According to GGA-PBEsol, orthorhombic GdLuTi4Ir4 in Cmmm has an incompressibility of 158 GPa.
At the HSE06 hybrid DFT level, the Co_Ni defect in orthorhombic NiBiTe in Pmn21 (sublattice concentration 1/8) shows a density of states within about 0.4 eV of the Fermi energy of 0.414 states/eV per atom.
According to HSE03, the Mo_Nb defect (14-fold site) in tetragonal Ta4Nb3V in P4/mmm (sublattice concentration 1/12) has a density of states within about 0.4 eV of the Fermi energy of 1.211 states/eV per atom.
According to r2SCAN meta-GGA, the N_O defect (site 2 of 8) in monoclinic SnGeSi2O8 in Pm (dopant: N, 6.25%) (remark: doubtful) has a highest spin moment of any atom of 0.604 μ_B.
According to optPBE-vdW, trigonal Au3In4Sn2 in P-3m1 has a density of states within about 0.4 eV of the Fermi energy of 0.356 states/eV per atom.
According to GGA-PBEsol, the V_Zn^{×} defect (site 2 of 4) in monoclinic Mg3Zn8Ga in Cm (supercell of 36 atoms) has a largest displacement magnitude among host-lattice atoms of 0.167 Å.
According to HSE06 hybrid DFT, the (10-10) surface of FeIrGa in P-62m (4.1 Å film) has a work function Φ of 4.64 eV.
According to GGA-PBEsol, a (11-20) thin film of FrCrSe2 (roughly 8 angstroms thick, using the ordered phase's crystallographic axes, outermost francium atoms replaced by cesium) has an EA of 2.86 eV.
According to HSE06 hybrid DFT, triclinic In12C2P3N in P1 has a calculated electronic band gap of 0.00 eV.
According to r2SCAN meta-GGA, a neutral Ni vacancy in Ag2Cu3NiSn2 in Pm (32-atom cell) has a density of states within about 0.4 eV of the Fermi energy of 0.348 states/eV per atom.
At the r2SCAN meta-GGA level, Ge5SSe3Te in R3m shows a unit cell dimension a of 3.948 Å and a lattice constant c of 53.34 Å.
According to SCAN+rVV10, the Sb_As defect (8-fold site) in monoclinic ordered TaAs1.5P0.5 in C2/m (sublattice concentration 1/18) has a density of states within about 0.4 eV of the Fermi energy of 0.131 states/eV per atom.
At the r²SCAN+D3(BJ)-ATM level, the (100) surface of KRh2P2 in I4/mmm (3.9 Å film) shows a work function Φ of 4.35 eV.
At the GGA-PBEsol level, tetragonal Nb10FeCo in I4/mmm shows a net magnetization of 0.03 μB per atom.
At the DFT-LDA level, tetragonal MgLi2SiSe4 in I-42m shows a hole conductivity effective mass (directional harmonic mean) of 1.221 m_e.
According to GGA-PBEsol, the C_S defect in hexagonal Hf2S in P63/mmc (sublattice concentration 1/8) has a ΔE_sub of 2.66 eV.
According to r²SCAN+rVV10, the Pd_Cu defect in delafossite CuAlO2 in R-3m (sublattice concentration 1/16) has a calculated largest spacing between adjacent energy levels near the Fermi level of 1.424 eV and a calculated electronic gap between occupied and empty levels of 0.316 eV.
At the TM level, monoclinic SrMgAgAuZn in C2 shows a density of states within about 0.4 eV of the Fermi energy of 0.476 states/eV per atom.
According to DFT-LDA, the Si_As defect in rhombohedral Li4BaAs2 in R-3m (sublattice concentration 1/14) (remark: doubtful: it includes the strain energy of another functional's geometry) has a ΔE_sub of 2.68 eV.
According to HSE06 hybrid DFT, Mo substituting for Nb (site 1 of 3) in Nb3V2C2N3 in P3m1 (1 in 12) has a density of states within about 0.4 eV of the Fermi energy of 0.363 states/eV per atom.
According to PET-MAD-S 1.6 (machine-learned potential), tetragonal RbCaCl3 in P4/mbm has a ΔHf of -2.59 eV per atom.
According to r²SCAN0, the O_N defect (site 2 of 3) in rhombohedral GaAl5N5P in R3 (sublattice concentration 1/10) (remark: doubtful) has a calculated largest spacing between adjacent energy levels near the Fermi level of 2.353 eV.
According to optB88-vdW, W substituting for Ge in thortveitite-type Sc2Ge2O7 in C2/m (1 in 6) (remark: doubtful: it includes the strain energy of another functional's geometry) has a ΔE_sub of 0.34 eV.
At the PET-OMat-S (machine-learned potential) level, a monoclinic Ta4Nb2C5(110) slab in C2/m (slab thickness = 4.5 Å) shows a surface energy γ of 2.56 J/m².
At the HSE06 hybrid DFT level, the In_Pb defect (site 2 of 2) in monoclinic Cs3RbCd2Pb2 in Pm (sublattice concentration 1/8) shows a ΔE_sub of 0.70 eV.
At the GGA-PBEsol level, orthorhombic CaAu5GaGe in Imm2 shows a ΔHf of -0.33 eV per atom.
According to BEEF-vdW, the Hg_Mg^{×} defect in monoclinic MgHg2STe2 in Cm (36-atom simulation cell, with respect to the elemental phases) (remark: doubtful: it includes the strain energy of another functional's geometry) has a formation energy of 2.12 eV.
At the r2SCAN meta-GGA level, CaSnZn2O4 in Pmm2 shows a calculated electronic band gap of 1.75 eV.
According to HSE06 hybrid DFT, a trigonal CaMg5P4(11-20) slab in P-3m1 (slab thickness = 8.4 Å) has an ionization potential (IP) of 4.78 eV.
At the r2SCAN meta-GGA level, the Bi_Ge defect (site 2 of 2) in orthorhombic La5Ge2Te in Fmmm (sublattice concentration 1/8) shows a unit cell dimension a of 11.88 Å, a lattice constant b of 11.86 Å, a lattice constant c of 14.13 Å, a mean distance between the dopant and its 9 nearest neighbours of 3.345 Å and a relative change in mean atomic volume of 1.357 %.
According to HSE06 hybrid DFT, the Sn_Pd defect in Cu3Au-type PdCu3 (sublattice concentration 1/8) has a ΔE_sub of 0.19 eV.
According to r2SCAN meta-GGA, tetragonal NiSn4 in P4/nbm (remark: doubtful: it relaxed to a cell whose proportions differ from the given one's by over 8%) has a V/N of 23.6 Å^3/atom.